Simulation summary

CsRb₂NbSe₃Te (space group Cm), +3% uniaxial strain along [010]
functional: hybrid DFT (HSE06)
calculated band-gap energy: 2.63 eV